Calculated properties

When the band of the Si-O stretch of O bonded to Hf and Si (mixed with the Hf-O stretch of O bonded to Hf and Si; motion of the slab's own bonds; one mode per cell) at the reacting site before the step O-H* + O-HfBr3* → (O)2HfBr2* + HBr (earlier: HfBr4 binds at O-H and loses Br as HBr) on amorphous SiO2 with 4.1 OH/nm² (1.5 nm² cell) is calculated with r2SCAN+rVV10 (remark: not checked against measurements; one small patch, and a learned potential made the glass), the I_IR per cell (E ⊥ surface) is 360 km/mol.